{"compound": "Sn₅AsSe₄", "space_group": "I4/m, #87", "method": "r2SCAN+rVV10", "interband ε2 at 3 eV": 18, "interband ε2 at 5 eV": 4.0}
{"compound": "Bi₄AgRh₃Ba₂", "space_group": "P4̄m2, #115", "method": "r2SCAN+rVV10", "interband ε2 at 3 eV": 7.9, "interband ε2 at 5 eV": 7.2}
{"compound": "CoNi5", "space_group": "Cmmm", "method": "r²SCAN", "interband ε2 at 0.5 eV": 68, "interband ε2 at 0.75 eV": 45, "interband ε2 at 1 eV": 31, "interband ε2 at 1.25 eV": 29, "interband ε2 at 1.5 eV": 28, "interband ε2 at 2 eV": 23}
{"compound": "Ga₂Rh₃Ca", "space_group": "P6/mmm, #191", "method": "r²SCAN", "interband ε2 at 0.5 eV": 27, "interband ε2 at 0.75 eV": 47, "interband ε2 at 1 eV": 54, "interband ε2 at 1.25 eV": 34, "interband ε2 at 1.5 eV": 18, "interband ε2 at 2 eV": 13}
{"compound": "Ta₂Se", "space_group": "C2/m, #12", "method": "r²SCAN", "interband ε2 at 0.5 eV": 78, "interband ε2 at 0.75 eV": 52, "interband ε2 at 1 eV": 36, "interband ε2 at 1.25 eV": 32, "interband ε2 at 1.5 eV": 26, "interband ε2 at 2 eV": 20}
{"compound": "InZn₅Ca₂", "space_group": "Cmcm, #63", "method": "r²SCAN", "interband ε2 at 0.5 eV": 100, "interband ε2 at 0.75 eV": 65, "interband ε2 at 1 eV": 48, "interband ε2 at 1.25 eV": 31, "interband ε2 at 1.5 eV": 21, "interband ε2 at 2 eV": 15}
{"compound": "Co₂LaB₂N", "space_group": "I4/mmm, #139", "method": "r²SCAN", "interband ε2 at 0.5 eV": 17, "interband ε2 at 0.75 eV": 34, "interband ε2 at 1 eV": 28, "interband ε2 at 1.25 eV": 27, "interband ε2 at 1.5 eV": 26, "interband ε2 at 2 eV": 21}
{"compound": "Al₂AgMgSr", "space_group": "Imm2, #44", "method": "r²SCAN", "interband ε2 at 0.5 eV": 36, "interband ε2 at 0.75 eV": 22, "interband ε2 at 1 eV": 17, "interband ε2 at 1.25 eV": 23, "interband ε2 at 1.5 eV": 22, "interband ε2 at 2 eV": 23}
{"compound": "GaInBa₂N", "space_group": "P2₁/m, #11", "method": "r2SCAN+rVV10", "interband ε2 at 3 eV": 6.9, "interband ε2 at 5 eV": 6.2}
{"compound": "AuIn3Ga3Ge2", "space_group": "P-62m", "method": "r²SCAN", "interband ε2 at 0.5 eV": 188, "interband ε2 at 0.75 eV": 113, "interband ε2 at 1 eV": 79, "interband ε2 at 1.25 eV": 76, "interband ε2 at 1.5 eV": 58, "interband ε2 at 2 eV": 33}
{"compound": "Rh2TiGa", "space_group": "I4/mmm", "method": "r²SCAN", "interband ε2 at 3 eV": 27, "interband ε2 at 5 eV": 11}
{"compound": "Sc₆GeAs₂Se₃", "space_group": "C2/m, #12", "method": "r²SCAN", "interband ε2 at 0.5 eV": 1.4, "interband ε2 at 0.75 eV": 1.0, "interband ε2 at 1 eV": 2.9, "interband ε2 at 1.25 eV": 5.2, "interband ε2 at 1.5 eV": 6.7, "interband ε2 at 2 eV": 9.8}